Simulation summary

| formula | symmetry | system | theory | remark | specific surface energy [J/m^2] |
|---|---|---|---|---|---|
| tetragonal magnesium sulfide (MgS) | P4 | (001) surface plane | r2SCAN | - | 0.5 |
| triclinic WTa3RuIn3Bi8O28(011) surface | P1 | - | r2SCAN | may be polar | 0.8 |
| orthorhombic copper rhenium oxide (CuReO4) | Pbcn | (130) surface plane | r2SCAN+U+rVV10 | - | 0.5 |
| orthorhombic scandium nickel silicide (ScNi4Si) | Cccm | (111) surface plane, spin polarisation off | r2SCAN | - | 2.1 |
| trigonal Ti-Fe-Os-Al compound TiFeOs2Al2(01-12) surface | P-3m1 | - | r2SCAN | - | 2.5 |
| orthorhombic potassium tin chloride (KSnCl3) | Pna2_1 | (102) surface plane | r2SCAN+rVV10 | - | 0.2 |
| tetragonal Ti-Cu-Sn compound Ti3Cu4Sn4(101) surface | I-42m | - | r2SCAN | - | 1.5 |
| PaMnRu2 | R-3m | (11-20) surface | r2SCAN | - | 1.4 |
| orthorhombic Ni-Os-Al compound Ni3Os2Al6(101) surface | Immm | spin polarisation off | r2SCAN | - | 2.1 |
| tetragonal MgSr2Se2F2(112) surface | I4/mmm | - | r2SCAN | perhaps lowered by a distortion | 0.4 |
| Li3Hf2ZrIr3Si3 | P3m1 | (10-11) surface | r2SCAN | may be polar | 1.7 |
| hexagonal Ti14Ge3N12(0001) surface | P-6m2 | - | r2SCAN | - | 1.2 |